Calculated properties

amorphous InGaZnO4 of low density (5.24 g/cm³), O atom (bonded to 1 In and 3 Zn; 3.32 Å from the defect) at interstitial H (charge -1; as H on metal; nearest metals Zn at 1.8 Å, In at 1.9 Å, In at 2.8 Å, Ga at 2.8 Å and In at 3.1 Å) / HSE06 on r²SCAN geometries (remark: such values missed their lab check; a learned potential made the glass; usually not the lowest form at this charge) / ¹⁷O QCC (C_Q): 2.61 MHz